Simulation summary

According to DFT (r2SCAN), Hf5NbRu6 (Immm, #71) has an average Bader volume per Hf atom of 12.7 Å³, an average Bader volume per Nb atom of 13.8 Å³ and an average Bader volume per Ru atom of 20.4 Å³.
According to DFT (r2SCAN), VMn5Al4 (P4/mmm, #123) has an average V Bader charge of 0.59 e, an average Mn Bader charge of -0.51 e and an average Al Bader charge of 0.49 e.
According to DFT (r2SCAN), YZnSi (P6_3/mmc, #194) has an E_f of -0.7 eV/atom.
According to DFT (r2SCAN), FrPuO4 (P4/mmm, #123) has a mean atomic volume of 19 Å^3/atom.
At the DFT (r2SCAN) level, Rb3OsBr2F6 (P-3m1) shows a mean atomic volume of 24 Å^3/atom.
According to DFT (r2SCAN), IrPdGe2 (Pmn2_1, #31) has a bare plasma frequency ω_pl of 3.67 eV, a v_F,rms of 7.33 ×10⁵ m/s, a bulk resistivity × electron mean free path of 27.2 ×10⁻¹⁶ Ω m², a lowest free-carrier plasma energy of 2.45 eV, a maximum Drude plasma frequency of 5.09 eV and a figure of merit ρλ along the optimal transport axis of 14.6 ×10⁻¹⁶ Ω m².
According to DFT (r2SCAN), NaInSnF6 (P4_2nm, #102) has a V_zz at the Na nucleus of -1.14 ×10²¹ V/m², an EFG asymmetry parameter η at the Na site of 0.89, a magnitude of the Na quadrupole coupling constant of 2.87 MHz, a maximum sodium nuclear quadrupole resonance (NQR) frequency of 1.61 MHz, a V_zz at the In nucleus of 7.16 ×10²¹ V/m² and an EFG asymmetry parameter η at the In site of 0.68.
At the r²SCAN+rVV10 level, YAgTeSe (Cmm2, #35) shows a mean atomic volume of 27 Å^3/atom.
According to r²SCAN+rVV10, AgSe (Cmcm) has an unscreened free-electron (Drude) plasma energy of 3.00 eV, an unscreened plasma energy (minimum over polarisation directions) of 1.13 eV, a lowest-energy plasmon of 12.13 eV, a solar absorptance α_s (opaque) of 64 %, a light transmittance τ_v of a 10 nm layer of 60 % and a hyperbolic bandwidth of 0.76 eV.
At the r²SCAN+rVV10 shifted to the HSE06 gap level, TlSrHoCl6 (P-31c) (remark: 4f levels left out) shows an optical absorption edge at 1 μm⁻¹ (direct transitions only) of 5.62 eV, a theoretical blueshift of the absorption onset from the bandgap of 0.21 eV, an optical absorption edge at 10 μm⁻¹ (direct transitions only) of 5.83 eV, an absorption coefficient at 589 nm from direct transitions of 0.00 per μm and a photovoltaic efficiency limit of a 0.5 μm film from direct optical transitions of 0.0 %.
According to r²SCAN+U+rVV10, KCdCoCl5 (C2/c) has a formation energy relative to the convex hull of 41 meV/atom and a crystallographic density D_x of 3.05 g/cm^3.
At the DFT (r2SCAN) level, ScHf2Ni9 (P4/mmm, #123) shows an average Bader volume per Sc atom of 9.3 Å³, an average Bader volume per Hf atom of 11.9 Å³ and an average Bader volume per Ni atom of 13.0 Å³.